Simulation summary

EuYbInS4 (Pnma), Mössbauer signal from 151Eu nuclei by r2SCAN+rVV10 → Eu isomer shift δ (vs. EuF3) -6.8 mm/s, Eu Mössbauer quadrupole coupling constant e²qQ 2.47 mm/s, europium electric field gradient (V_zz) 1.96 ×10²¹ V/m², (V_xx − V_yy)/V_zz at the Eu site 0.54
LaMnO3 (R-3c) by r2SCAN+U → reflectivity at 450 nm 10 %, reflectivity at 550 nm 3 %, reflectivity at 633 nm 22 %, reflectivity at 650 nm 24 %